Simulation summary

r2SCAN+rVV10//rev-vdW-DF2 gives the decomposition step of surface-bound cyclic C(CHCH)CCHCHCHCH to cyclic C(CCH)CCHCHCHCH plus adsorbed H on Ru(10-15) (remark: not checked against measurements) a reaction energy with each species adsorbed separately of -0.43 eV.
r2SCAN+rVV10 predicts that Hf0.5Zr0.5O2:La,Sc (P21/c monoclinic), La on 6.25% and Sc on 6.25% of cation sites, compensating vacancies on 3.12% of O sites (no applied stress, one SQS realization with cell contents Hf14Zr14La2Sc2O62) has a mean static relative permittivity at constant strain of 19.5, a smallest principal static relative permittivity, strain-clamped of 17.0, a middle principal static relative permittivity at fixed strain of 19.8 and a highest principal static k value at fixed strain of 21.8.
DFT-r2SCAN predicts that an O atom (bonded to 3 In and 1 Zn; 2.56 Å from the defect) at an O vacancy holding two H (charge 0; as two H on metals; the missing O was bonded to 1 In, 1 Ga and 1 Zn; nearest metals Zn at 1.9 Å, Ga at 1.9 Å, In at 2.3 Å, Zn at 3.4 Å and Zn at 3.5 Å) in amorphous multicomponent oxide with In, Ga and Zn cations in a mole ratio of 5:1:6 (remark: such values missed their lab check; a learned potential made the glass) has a C_Q(¹⁷O) of -2.60 MHz and an EFG asymmetry parameter η of 0.27.
LAK on r2SCAN geometries gives a Ga atom (bonded to 4 O; 3.76 Å from the defect) at an O vacancy holding one H (charge +1; as H on metal; the missing O was bonded to 2 Ga and 1 Zn; nearest metals Ga at 1.7 Å, Zn at 1.8 Å, Ga at 2.1 Å, Zn at 3.6 Å and In at 3.6 Å) in amorphous InGaZnO4 (cooled at 3 K/ps) (remark: such values missed their lab check; a learned potential made the glass; includes a lasting rearrangement of the glass) a nuclear quadrupole coupling constant C_Q of ⁷¹Ga of -24.6 MHz.